Calculated properties

| Crystal | Case | Functional | Remark | Result |
|---|---|---|---|---|
| clean copper (111) surface | reaction Ru(tmm)(CO)3 → Ru(tmm)(CO)2* + CO* (Ru(tmm)(CO)3 = tricarbonyl(trimethylenemethane)ruthenium) at a full inhibitor layer of methanesulfonic acid (bound by MeSO3H → CH3SO3* + ½ H2; 5.4 per nm²), 1.48 nm² cell, gas at 10 Pa | transition-state theory on rev-vdW-DF2//r²SCAN+rVV10 | not checked against measurements; a higher saddle may lie on the way; a surface atom is drawn up, over an unknown barrier; an unconfirmed saddle; the inhibitors move aside, over an unknown barrier; the reference layer relaxed to a lower form; with estimated vibrations | log10 of the first-order rate constant for reaction of the adsorbed species, in s⁻¹, at 250 °C -5.2 |
| clean (100) surface of silicon with p(2×2) ordering of buckled dimers | C atom (bonded to O and Mo; C-O 1.14 Å, C-Mo 2.11 Å; one of 2 alike) of intact adsorbed Mo(CO)6, coverage 0.85 per nm² | r²SCAN on r²SCAN+rVV10 geometries | at best metastable, as a reacted form is lower | C Bader charge (ground state) 0.96 e; max–min spread in initial-state C 1s chemical shifts among like atoms 0.12 eV |
| gas-phase dissociative ionization e⁻ + BMe3(NH3) → BMe2(NH3) + CH3⁺ + 2 e⁻ | - | CCSD(T)//ωB97X-D3(BJ) | not checked against measurements | thermochemical onset at 0 K 13.95 eV |
| monoclinic HfO2 with a fluorinated (001) face carrying bridging fluorine at an areal density of 7.6 nm⁻² | surface Hf atom (bonded to 5 O and 2 F; 1.4 Å below the surface's top heavy atom; one of 4 alike) | PBEsol ΔSCF on r²SCAN+rVV10 geometries | its lab check passed, but had no case like this; one of several forms of this termination; the surface is metastable, as it has a lower form; less sure for a transition metal in a compound | hafnium 4f7/2 core-electron binding energy shift (ΔCEBE) from the same level in the substrate 0.31 eV |